| crystal | space group | system | functional | remark | result | measured |
|---|---|---|---|---|---|---|
| amorphous mixed oxide of indium, gallium and zinc in the atomic proportions 3:2:1 | - | O atom (bonded to 1 In, 2 Ga and 1 Zn; 3.78 Å from the defect) at interstitial H (charge -1; as H on metal; nearest metals In at 1.9 Å, In at 1.9 Å, Zn at 2.7 Å, In at 3.2 Å and In at 3.3 Å) | HSE06 on r2SCAN geometries | such values missed their lab check; a learned potential made the glass; usually not the lowest form at this charge; the sign means little, as η is near 1 | C_Q(¹⁷O) -2.67 MHz | - |
| β-Si3N4(0001) with 6.0 NH2 and 6.0 NH per nm² | - | band of the N-H stretch of weakly hydrogen-bonded NH bonded to Hf and Si (one mode per cell) at the reacting site after the step N-H* + Hf(NMe2)4 → N-Hf(NMe2)3* + HNMe2, 1.5 nm² cell | r2SCAN+rVV10 | such values missed their lab check in r2SCAN+rVV10; the product may have lower forms; rough for a hydrogen-bonded group | anharmonicity-corrected wavenumber (Morse model) 3364 cm^-1 | - |
| surface reaction CH3CHCH_ads → CH3CCH_ads + H_ads on RhAl(110), Al/Rh termination | - | - | rev-vdW-DF2 | this method missed its lab check | intrinsic activation energy of the surface step, from the adsorbed reactant 0.65 eV | - |
| amorphous Ga-Zn oxide (Ga:Zn = 2:1) | - | O atom (bonded to 2 Ga and 1 Zn at 1.86 to 2.06 Å), defect-free, quenched sample 1 | r2SCAN with semicore states | such values missed their lab check; a learned potential made the glass | C_Q(¹⁷O) 5.16 MHz | - |
| the gas-phase dissociation TiCl3(OMe) → TiCl2(OMe) + Cl | - | - | ωB97M-V//ωB97X-D3(BJ) | not checked against measurements | bond dissociation energy at 0 K 3.79 eV | - |
| gas-phase reaction CH3CH2CCH → CH3CHCCH + H | - | - | r2SCAN-D4//PBE0-D3(BJ) | not checked against measurements | molar enthalpy of reaction at 298 K 335.5 kJ mol⁻¹ | - |
| Al3Pd5 | Pbam | r2SCAN structure, axes c < a < b | HSE06 + Boltzmann transport with a constant mean free path | not checked against measurements | transverse ordinary magnetoresistance Δρ/ρ_0 (three-axis mean, B × mean free path = 100 T·nm) 2.4 %; transverse ordinary magnetoresistance Δρ/ρ_0 (three-axis mean, B × mean free path = 1000 T·nm) 51 %; longitudinal orbital magnetoresistance Δρ/ρ at Bℓ = 100 T nm, averaged over three axes 1.6 %; longitudinal orbital magnetoresistance Δρ/ρ at Bℓ = 1000 T nm, averaged over three axes 23 % | - |
| gaseous c-C3F6 | - | name: hexafluorocyclopropane | ωB97M-V//ωB97X-D3(BJ) | - | cation relaxation energy (E_rearranged − E_neutral geometry) -2.00 eV | - |
| PCl3 adsorbed on a bare anatase TiO2(101) slab | - | coverage 0.86 per nm², intact | HSE06-D3//r2SCAN+rVV10 | not checked against measurements; at best metastable, as a reacted form is lower in r2SCAN+rVV10 | binding energy to the surface (negative if bound) -0.83 eV | - |
| bis(1-dimethylamino-2-propoxo)copper adsorbed on hydroxylated α-Al2O3(0001), with 15.3 bridging OH per nm² | - | coverage 0.73 per nm², intact | r2SCAN+rVV10 | not checked against measurements | binding energy to the surface (negative if bound) -1.49 eV | - |
| gaseous RuCpH | - | name: (cyclopentadienyl)hydridoruthenium | ωB97M-V//ωB97X-D3(BJ) | - | contribution of ruthenium 4d atomic orbitals to the molecular orbital that loses an electron on vertical ionization 76 %; contribution of carbon 2p atomic orbitals to the molecular orbital that loses an electron on vertical ionization 14 %; contribution of hydrogen 1s atomic orbitals to the molecular orbital that loses an electron on vertical ionization 7 %; RMS radius of the vertically ionized orbital 1.4 angstrom | - |
| polar orthorhombic (Pca21) HfO2 with In on 6.25% of the cation sites and compensating vacancies on 1.56% of the O sites | - | stress-free, one quasi-random Hf30In2O63 cell, uniform polarization reversal with the polar and spacer layers swapping roles | r2SCAN | not checked against measurements; another path to the same state is lower | switching barrier E_b 68.1 meV per formula unit | - |
| amorphous HfO2 with 6.7 OH per nm² | - | reaction Hf(NEtMe)4 → HfC12H32N4(H)* (in which the surface's O-H bond parts, with what it took from the surface in brackets; Hf(NEtMe)4 = tetrakis(ethylmethylamido)hafnium) at a full inhibitor layer of trimethoxy(propyl)silane (bound by Si(nPr)(OMe)3 + H* → SiC5H13O2* + CH4O; 2.5 per nm²), less one molecule per cell,, 1.19 nm² cell | rev-vdW-DF2//r2SCAN+rVV10 | not checked against measurements; one patch of a glass that a learned potential made | transition-state energy relative to the separated reactants -0.30 eV; ΔE‡ shift of the TS level by the inhibitor (inhibited − uninhibited, best site on each) 0.93 eV; energy change of reaction from isolated reactants to adsorbed products -0.54 eV | - |
| diamond cubic Si | Fd-3m | interstitial Mg, in its lowest form at each charge | HSE06 | - | E(2+/+) - E_VBM 0.91 eV; pressure coefficient of the (+2/+1) transition level relative to the valence band maximum -10 meV/GPa; pressure coefficient of the energy separation from the (+2/+1) level up to the CBM -8 meV/GPa | Si (Fd-3m): defect level below the conduction band 256 meV (single crystal, for Mg, interstitial double donor, singly ionized Mg+ (+/2+), optical absorption) |
| gas-phase dissociative ionization e⁻ + TaCl4(acac) → TaCl3(acac) + Cl⁺ + 2 e⁻ | - | acac: acetylacetonato | PBE0-D3(BJ)//ωB97X-D3(BJ) | not checked against measurements | thermochemical threshold at 0 K 16.61 eV | - |
| non-crystalline InGaZnO4 formed by cooling at 3 kelvin per picosecond | - | O atom (bonded to 2 In and 1 Ga; 3.36 Å from the defect) at an O vacancy (charge 0; the missing O was bonded to 2 Ga and 1 Zn; nearest metals Ga at 1.4 Å, Zn at 1.4 Å, Ga at 2.1 Å, Zn at 3.5 Å and Zn at 3.6 Å) | r2SCAN | not checked against measurements; a learned potential made the glass; with the core hole its sign may differ | initial-state ΔBE(O 1s) vs. the O mean in the defect-free film -0.20 eV; initial-state O 1s core-level shift (CLS) from the same atom's binding energy in the pristine structure -0.07 eV | - |
| cleavage of the Si–Si bond in the Si cluster model SiHF2-SiH3 by aqueous F⁻ | - | 3 further explicit waters, etchant at 1 mol/L, associative path | ωB97M-V/SMD//B3LYP-D4 | this method missed its lab check | ΔG(isolated reactants → IM3) at 25 °C (bond broken and new group on the center in IM3) 27.4 kJ mol⁻¹; ΔG(separated reactants → product complex) at 25 °C -135.8 kJ mol⁻¹ | - |
| t-phase HfO2 (P42/nmc) with 6.25% Gd (cation-site basis) and 1.56% compensating O vacancies (O-site basis) | - | clamped to the polar phase's (001) plane at 0% biaxial strain, in its own lowest orientation, one quasi-random Hf30Gd2O63 cell | PBEsol | not checked against measurements; the tetragonal cell is distorted, and is tetragonal only on average | shortest cell edge in the pseudocubic setting 5.036 angstrom; intermediate pseudo-cubic cell parameter 5.091 angstrom; longest pseudocubic axis 5.247 angstrom | - |
| interstitial O2 molecule in amorphous In-Ga-Zn oxide (In:Ga:Zn = 2:1:2) | - | at a site beside a void where it rests at charge 0 as a triplet O2 molecule, with O bonded to no metal, and O bonded to no metal, Fermi level at the conduction band minimum, against O2 gas | r2SCAN | a learned potential made the glass; not checked against measurements, and a related check on crystals missed; without dispersion; one site in one model | formation energy in charge state 0 0.01 eV; formation energy in charge state -1 -0.17 eV | - |
| the reaction Si3H8* → SiH3SiH2* + SiH3* on Si-terminated NiSi2(111) | - | - | optB88-vdW//rev-vdW-DF2 | not checked against measurements | surface reaction energy ΔE, each adsorbate in its own cell -0.97 eV | - |
| aqueous-phase rupture of the Ge–O linkage in Ge(OH)3-OSiH3, a cluster mimicking the oxide on SiGe, by the HF2⁻ anion | - | 3 further explicit waters, etchant at 1 mol/L, associative path | DLPNO-CCSD(T)/CBS//B3LYP-D4 plus ωB97M-V/SMD solvation | this method missed its lab check | ΔG‡ at 25 °C (maximum rise in G from the reactants or any prior minimum) 41.8 kJ mol⁻¹; base-10 logarithm of the per-bond Eyring rate in s⁻¹ at 25 °C and an etchant concentration of 1 mol L⁻¹ 5.5 | - |
| MoSi2 | I4/mmm | free-standing 1.36 nm thick (110) film, 6 atomic layers, 300 K, current along [1-1-1] | RPBE on rescaled r2SCAN geometries | not checked against measurements | Sharvin conductance per width G_Sh/W at a Fermi-level offset of -0.2 eV 5.97 G₀/nm; Sharvin conductance per width G_Sh/W at a Fermi-level offset of -0.1 eV 5.13 G₀/nm; Sharvin conductance per width G_Sh/W at a Fermi-level offset of +0.1 eV 6.10 G₀/nm; Sharvin conductance per width G_Sh/W at a Fermi-level offset of +0.2 eV 6.27 G₀/nm | - |
| Si-CH3-terminated amorphous SiO2 (4.1 groups per nm²) | - | reaction BuSH → SBu* + H* (by S-H scission, opening one of the surface's Si-O bonds; BuSH = butanethiol), 1.45 nm² cell | rev-vdW-DF2//r2SCAN+rVV10 | r2SCAN+rVV10 missed its lab check on barriers; may include the release of crowding strain; one patch of a glass that a learned potential made; the slab may have a lower form | energy barrier with respect to the adsorbed state 1.22 eV; transition-state energy relative to the separated reactants 0.65 eV | - |
| wurtzite GaN | - | N_i, charge +2, spin 1/2, about C1 symmetry, nucleus: N with 1 N at 1.18 Å and 2 Ga at 2.05 Å, part of the defect, 1.18 Å from the atom with the most spin | HSE06 | - | p contribution to the site's PAW-sphere spin magnetisation 0.160 electrons | - |